Computed values

[r2SCAN-L] LaNbAl₄ (F-43m): energy of formation = -0.3 eV/atom